Simulation summary

1. a-InGaZnO4 (cooling rate 3 K/ps), In atom (bonded to 5 O; 2.48 Å from the defect) at interstitial H (charge +1; as a hydroxyl; nearest metals Zn at 2.4 Å, Zn at 2.4 Å, In at 2.5 Å, Ga at 2.6 Å and Ga at 2.9 Å): r2SCAN (remark: not checked against measurements; a learned potential made the glass; includes a lasting rearrangement of the glass; without the cell's charged background, about 0.2 eV higher per unit of positive charge; with the core hole its sign may differ) initial-state In 1s core-level shift (CLS) from the mean In binding energy in the defect-free film 0.14 eV, ΔEB(In 1s, initial state) with respect to the same site in the defect-free cell 0.16 eV
2. gas-phase dissociation InMeF2⁻ → InF2 + CH3⁻: ωB97M-V//ωB97X-D3(BJ) (remark: not checked against measurements) 0 K dissociation energy 4.08 eV
3. c-Si, complex formed by interstitial fluorine and a substitutional gold dopant (F_i–Au_Si), charge +1, spin 1/2, about Cs symmetry, nucleus: Si with 4 Si at 2.34 to 2.37 Å, 5.6 Å from the atom with the most spin: HSE06 (remark: the isotropic part lacks core polarization) ²⁹Si isotropic hyperfine coupling constant -22.4 MHz, A_dip(²⁹Si) (A∥ = A_iso + 2A_dip) -0.71 MHz
4. isolated neutral V–Kr diatomic system, lowest state found, referenced to the free atoms: scalar-relativistic PBE0 (remark: not checked against measurements) potential energy of interaction with the atoms 0.25 Å apart 8771.9 eV, potential energy of interaction with the atoms 0.3 Å apart 5751.9 eV, potential energy of interaction with the atoms 0.35 Å apart 3990.3 eV, potential energy of interaction with the atoms 0.4 Å apart 2723.9 eV, potential energy of interaction with the atoms 0.45 Å apart 1915.4 eV, potential energy of interaction with the atoms 0.5 Å apart 1393.1 eV
5. tetragonal Al2Cu in I4/mcm, no. 140, vacancy-mediated molybdenum diffusion, occupying the Al lattice site, associated with a missing Al atom: PBEsol on r²SCAN geometries (remark: not checked against measurements) solute–vacancy binding energy (positive = attractive) 0.44 eV
6. unsupported (001) nanosheet of 6 cation layers taken from the θ polymorph of Al2O3 (C2/m), 11.8 × 2.9 × 5.6 Å cell setting, 2×1 lateral supercell, uptake of 2 H2O per 34 Å² of each surface: LDA on r²SCAN+rVV10 geometries (remark: not checked against measurements) 0 K formation energy E_f relative to bulk corundum (R-3c) and H2O(g) 50.0 meV per cation, energy of the crystal that it was cut from relative to the bulk α (corundum, R-3c) phase 127.8 meV per cation
7. amorphous phase of HfSiO4, reaction Hf-O + H2 → Hf-H + H-O of one molecule with one Hf-O bond, for one 2.07 Å Hf–O linkage taken as typical, its attacked Hf having 6 bonds to O and its outgoing O having 1 to Si and 2 to Hf, at 100° and 141° to the linkage: r²SCAN+rVV10 (remark: this method missed its lab check on reaction energies; a learned potential made the glass; other bonds change too; the search is unsure in glasses with a metal; the attacked bond doesn't fully break) Gibbs free energy of reaction at 25 °C with each gas at 1 bar 1.96 eV, Gibbs free energy of reaction at 400 °C with each gas at 1 bar 2.47 eV, Gibbs free energy of reaction at 900 °C with each gas at 1 bar 3.16 eV
8. one W atom on free-standing pristine monolayer 1T-TiS2: rev-vdW-DF2 on r²SCAN+rVV10 geometries (remark: the same calculation in r2SCAN+rVV10 missed its lab check) penetration transition-state energy vs. free atom -5.47 eV
9. wurtzite OZn, interstitial carbon (C_i) diffusion, path: the lowest for long-range travel within one plane, charge +4: HSE06 (remark: a rival form or path lies close; not checked against measurements) lowest principal component of the activation elastic dipole tensor, transition state minus the orientation average of the ground state (positive if the crystal expands) -5.4 eV, middle eigenvalue of ΔP = P_saddle − ⟨P_ground state⟩, with ⟨ ⟩ the average over orientations (positive for lattice expansion) -2.4 eV, largest eigenvalue of ΔPij = Pij(saddle) − ⟨Pij(ground state)⟩ averaged over orientations (positive for lattice expansion) 1.8 eV
10. gaseous SiCl(NMe2), name: chloro(dimethylamido)silicon: ωB97X-D3(BJ) distance between Si and Cl 2.105 angstrom, distance between Si and N 1.704 angstrom, ∠Cl–Si–N 102 °
11. molybdenite (MoS2) in P63/mmc, no. 194, gadolinium dopant on a molybdenum site (Gd_Mo): DD-RSH-CAM (remark: a charge may not be stable; this method missed its lab check) lower limit of the stable charge states -3 e
12. alpha-As2Te3 in C2/m, P on As's site, on the 4i site with 3 Te neighbours at a mean 2.67 Å, in the growth that favours it most, with chemical potentials relative to the elements of 0 eV for P and -0.02 eV for As: r²SCAN+rVV10 with HSE06 band edges (remark: the defect may not keep this charge in a larger cell; not checked against measurements) E_form at the VBM (q = -4) 4.17 eV
13. gas-phase reaction TaCl4(O2CH) → TaCl4 + O2CH: a collision-limit estimate on ωB97M-V//PBE0-D3(BJ) (remark: not checked against measurements) upper bound on log10(k∞/s⁻¹) at 200 °C -24.4, upper bound on log10(k∞/s⁻¹) at 300 °C -16.7, upper bound on log10(k∞/s⁻¹) at 400 °C -11.3
14. rhombohedral LaAlO3 in R-3c, vacancy of Al next to a vacancy of O, in its lowest form at each charge: HSE06 (remark: rough, as the host's stress is far from linear; not checked against measurements) ΔEf (q = -3, EF = E_VBM) at a hydrostatic volume change ΔV/V0 = -1.5% 122 meV, ΔEf (q = -3, EF = E_VBM) at a hydrostatic volume change ΔV/V0 = +1.5% -139 meV, change in defect formation energy at +2% biaxial strain in the (001) plane for charge state -3, with the Fermi level at the VBM -611 meV, change in defect formation energy at -1% strain under uniaxial stress along [100] for charge state -3, most favorable orientation, Fermi level at the VBM -250 meV, change in defect formation energy at +1% strain under uniaxial stress along [100] for charge state -3, most favorable orientation, Fermi level at the VBM -178 meV
15. Ta in P42/mnm, Co migration by the interstitial mechanism: r2SCAN (remark: this method missed its lab check) E_saddle,max − E_sub 2.68 eV
16. non-crystalline In–Ga–Zn oxide with [In]:[Ga]:[Zn] = 4:1:1, O atom (bonded to 2 In and 1 Ga; 3.42 Å from the defect) at an O vacancy (charge 0; the missing O was bonded to 2 In and 2 Ga; nearest metals Ga at 1.5 Å, Ga at 1.7 Å, In at 2.3 Å, In at 2.4 Å and Ga at 3.4 Å): r2SCAN (remark: not checked against measurements; a learned potential made the glass; the structure isn't a minimum in HSE06; with the core hole its sign may differ) initial-state O 1s core-level shift (CLS) from the mean O binding energy in the defect-free film -0.79 eV, ΔEB(O 1s, initial state) with respect to the same site in the defect-free cell 0.12 eV
17. bare TiSi2 (001) substrate (C54 phase), C atom (bonded to H and 2 C, and to Ti of the surface) of intact adsorbed HfCp(NMe2)3, adsorbate coverage of 0.64 per nm²: r²SCAN ΔSCF on r²SCAN+rVV10 geometries (remark: its lab check passed, but had no case like this; the thin slab distorts; the surface is metastable, as it has a lower form; partly dissociated, with a bond stretched by over 18%) carbon 1s electron binding energy below the Fermi level after calibration against a single experimental peak 284.23 eV
18. adsorbed Mo(HCl)(NH)Cl on β-phase Mo2N(001) with a mixed Mo–N termination: rev-vdW-DF2 (remark: some starts fell apart, so it may be short-lived) Bader net charge Q_ads -0.60 e, change in work function due to adsorption of one adsorbate per 1.08 nm² -0.69 eV, highest harmonic vibrational frequency of the adsorbate 3410 1/cm
19. isolated neutral Cs–Hg diatomic system, lowest electronic state obtained, classical binary collision, repulsive part of the potential only, energy in the centre-of-mass frame: scalar-relativistic ωB97M-V (remark: not checked against measurements) transport cross section at 100 eV 6.14 Å², transport cross section at 300 eV 4.00 Å², transport cross section at 1000 eV 2.34 Å², transport cross section at 3000 eV 1.30 Å²
20. the product complex of the gas-phase silylation WBr5 + SiH4 → W(SiH3)Br4 + HBr, doublet: ωB97X-D3(BJ) net spin population on the first reactant fragment 1.00
21. amorphous TiO2 with 4.1 OH/nm², reaction O-[C5H13O2Si]* + MoCl5 → O-MoCl4* + [C5H13O2Si]Cl at a full inhibitor layer of trimethoxy(propyl)silane (bound by Si(nPr)(OMe)3 + H* → SiC5H13O2* + CH4O; 2.0 per nm²), A = 1.46 nm² per cell: rev-vdW-DF2//r²SCAN+rVV10 (remark: not checked against measurements; an unconfirmed saddle; one patch of a glass that a learned potential made) ΔETS (vs. separated reactants) 0.82 eV, activation energy from the adsorbed state 1.51 eV
22. SF3⁺ formation from gas-phase SF3Br (e⁻ + SF3Br → SF3⁺ + Br + 2e⁻): B2GP-PLYP-D3(BJ)//ωB97X-D3(BJ) (remark: not checked against measurements) minimum energy thermochemically required for the reaction at 0 K 10.05 eV
23. an O vacancy with 2 N in place of 2 O beside it near the interface of amorphous SiO2 on amorphous InGaZnO4 (model 2), 1.3 Å into the amorphous InGaZnO4 from interface 2: TASK (remark: one site in one model; shallow levels aren't counted; a nearby site is lower; a lower state of another sort isn't counted; the defect moves or rebonds away from this site; includes a wider rearrangement of the stack) energetically favored charge state with the Fermi level at the top of the valence band of amorphous InGaZnO4 4 e, q at EF = E_CBM of amorphous InGaZnO4 0.00 e
24. interfacial Al in the Cu(111)/Si3N4(0001) coincidence interface (beta polymorph of Si3N4), solute coverage 1 atom per 0.50 nm², 9:1 coincidence cell, 0° rotation, Si3N4 strained -0.3% and -0.3%: r2SCAN (remark: not checked against measurements; an idealized interface, with no sites tried inside the Si3N4; may not be fully relaxed; the conductor would break within itself first; the fracture surfaces are metastable) solute segregation energy to the free Cu fracture surface relative to a substitutional site in bulk Cu (negative if bound) -0.07 eV
25. an O dangling bond (backed by one Al) near the interface of amorphous Al2O3 on monolayer MoS2, 0.3 Å into the amorphous Al2O3 from interface 2: HSE06+D3(BJ) (remark: one site in one model; shallow levels aren't counted; a nearby site is lower; a lower state of another sort isn't counted; includes a wider rearrangement of the stack) stable charge q (EF at the ML MoS2 VBM) 1 e, stable charge state with the Fermi level at the conduction band minimum of monolayer MoS2 -1 e
26. hydroxylated m-ZrO2(-111) surface (4.5 bridging OH/nm²), reaction O-H* + HfCp2Me2 → O-Hf(C5H5)2Me* + CH4 (HfCp2Me2 = bis(cyclopentadienyl)dimethylhafnium), 1.33 nm² supercell, gas pressure 10 Pa: transition-state theory on HSE06-D3(BJ)//r²SCAN+rVV10 (remark: r2SCAN+rVV10 missed its lab check on sticking probabilities; includes a rearrangement of the surface) Ea(from adsorbed state, 250 °C) in the Arrhenius rate law 0.41 eV, log10 of the first-order rate constant for reaction of the adsorbed species, in s⁻¹, at 250 °C 8.0
27. bare Cu(111) versus bare amorphous HfO2, initial uptake of HfCl4 with no inhibitor, precursor partial pressure 10 Pa: transition-state theory on r²SCAN+rVV10 (no better than guessing on published processes) (remark: this method missed its lab check on sticking probabilities; first steps on ideal surfaces, not a film's selectivity; one patch of a glass that a learned potential made; the limits are for a further step that takes 1 s or no time; this approach missed its lab check on selectivity; uptake on bare HfO2 may be too high) lower limit of log10 of the uptake rate on Cu(111) over that on bare HfO2 (150 °C) -3.0, lower limit of log10 of the uptake rate on Cu(111) over that on bare HfO2 (250 °C) -5.5, lower limit of log10 of the uptake rate on Cu(111) over that on bare HfO2 (350 °C) -7.2, upper limit of log10 of the uptake rate on Cu(111) over that on bare HfO2 (150 °C) 0.0, upper limit of log10 of the uptake rate on Cu(111) over that on bare HfO2 (250 °C) 0.0, upper limit of log10 of the uptake rate on Cu(111) over that on bare HfO2 (350 °C) 0.0
28. Ni-site Cl at the (011) twin boundary in NiSi (MnP structure type), X_Ni substitutional at the GB, distance to GB plane 2.6 Å, one X atom per 0.66 nm²: r2SCAN (remark: not checked against measurements) solute binding energy relative to a substitutional site in bulk NiSi, negative if bound -0.32 eV
29. Pt(MeCp) adsorbed on Pt(111): RPBE//rev-vdW-DF2 (remark: the same calculation in rev-vdW-DF2 missed its lab check) formation energy with Pt(s), CH4(g) and H2(g) as reference states 6.78 eV
30. N2 adsorbed on Si-terminated HfSi(210) (axes b < c < a): RPBE//rev-vdW-DF2 (remark: the same calculation in rev-vdW-DF2 missed its lab check on binding energies) adsorption free energy in the harmonic approximation at 200 °C and 10 Pa 0.71 eV, adsorption free energy in the harmonic approximation at 300 °C and 10 Pa 0.92 eV, adsorption free energy in the harmonic approximation at 400 °C and 10 Pa 1.13 eV
31. gas-phase reaction AlMe2(OiPr) + H2O → AlMe(OH)(OiPr) + CH4: PBE0-D3(BJ) (remark: not checked against measurements; the reactants first form a complex; the barrier from the reactants' complex may be much higher) one-step barrier height in enthalpy at 298 K with respect to the free reactants -15.4 kJ/mol, ΔS^‡ of the elementary step at 298 K and 1 bar, vs. separated reactants -155 J/(mol K)
32. the reaction CH2* + O* → CH* + OH* on Ir(111): harmonic transition-state theory on optB88-vdW//rev-vdW-DF2 (remark: the same calculation in rev-vdW-DF2 missed its lab check on barriers) log₁₀(k1/s⁻¹), forward step, per site with θ = 1 for each adsorbed reactant, T = 200 °C 0.2, log₁₀(k1/s⁻¹), forward step, per site with θ = 1 for each adsorbed reactant, T = 300 °C 2.5, log₁₀(k1/s⁻¹), forward step, per site with θ = 1 for each adsorbed reactant, T = 400 °C 4.1, log10 of the site-normalized backward rate constant in s⁻¹ at unit coverages, 300 °C -1.1